When CdZnSSe in I2<sub>1</sub>2<sub>1</sub>2<sub>1</sub> is calculated with PET-OMat-S (machine-learned potential), the volume is 24.7 Å³/atom.
When a neutral Mg vacancy (site 2 of 2) in Mg5ZnO6 in P31m (36-atom cell) is calculated with mBJ, the net spin moment of the cell is 2 μB and the largest spin moment on one atom is 0.495 μB.
When Bi substituting for W in Mo<sub>3</sub>WN<sub>4</sub> in P-3m1 (1 out of 4) is calculated with PET-OMat-S (machine-learned potential), the substitution energy is 5.50 eV.
We ran r2SCAN+D3(BJ) on Bi substituting for Te (next to 3 Zr) in ZrHfSe<sub>2</sub>Te<sub>2</sub> in P3m1 (Bi doping level: 25%) and found that its density of states within about 0.4 eV of the Fermi level is 0.233 states/eV per atom.
When the (11-20) surface of MnPdTe2 in P-3m1 (4.1 Å film) is calculated with PW91, the theoretical band gap is 0.00 eV.
When a sheet of PtS2 in P-3m1 (1 layer) is calculated with HSE, the electron affinity is 4.37 eV.
When Zr substituting for Ti (site 6 of 7) in Ti<sub>7</sub>C<sub>3</sub>N<sub>4</sub> in R3m (Zr doping level: 4.76%) is calculated with r²SCAN, the density of states within about 0.4 eV of the Fermi level is 0.299 states/eV per atom.
We ran r2SCAN0 on the neutral O vacancy (next to 3 Sn and 1 Zn) in Zn<sub>2</sub>Sn<sub>3</sub>MgO<sub>6</sub> in Pm (24-atom host supercell) (remark: doubtful: the step to a band edge, which was taken from another method's bands, may not hold here) and found that its theoretical gap between filled and empty levels is 0.000 eV.
We ran vdW-DF-cx on the neutral Al vacancy (site 1 of 8) in Al<sub>8</sub>MoTi<sub>3</sub> in Imm2 (24-atom host supercell) and found that its density of states within about 0.4 eV of the Fermi level is 0.535 states/eV per atom.
When the neutral Si vacancy (site 1 of 4) in PdPt<sub>2</sub>IrSi<sub>4</sub> in Pm (32-atom cell, chemical potentials of the pure elements) is calculated with PET-OMat-S (machine-learned potential), the formation energy is 1.46 eV.
When a neutral Se-on-Ag antisite in AgSe in F-43m (32-atom host supercell) is calculated with PBE+D4, the density of states within about 0.4 eV of the Fermi level is 0.735 states/eV per atom.
When the (100) surface of BaScO2I in Cmcm (12.1 Å film) is calculated with HSEsol, the electron affinity is 4.20 eV.